Within PBEsol on HSE06 bands+SOC, wurtzite BP (space group P63mc) (-3% biaxial strain in the (0001) plane) is found to have a 300 K hole mobility in the direction normal to the strained plane of 1577 cm2/V·s. When unstrained BP (sphalerite, low-temperature, F-43m) is measured, the hole mobility is 70 cm²/(V s) (298 K).

Within PBEsol on HSE06 bands+SOC, SiGe (space group P6̄m2) (biaxially strained by -0.5% in the (0001) plane) is found to have a 300 K hole mobility in the direction normal to the strained plane of 2186 cm2/V·s.

Within PBEsol on HSE06 bands+SOC, GeSi3C3Sn (space group Cm) (+0.5% biaxial strain in the (010) plane) (remark: doubtful) is found to have a 300 K hole mobility in the direction normal to the strained plane of 50.45 cm2/V·s.

GaAlAs₂ (space group P3m1) (biaxially strained by +1% in the (0001) plane) was studied in PBEsol on HSE06 bands+SOC (remark: doubtful), where its 300 K hole mobility in the direction normal to the strained plane equals 178.2 cm2/V·s.

B₂NP (space group P3m1) was studied in PBEsol on HSE06 bands+SOC (remark: doubtful), where its 300 K hole mobility in the direction normal to the strained plane equals 504.8 cm2/V·s.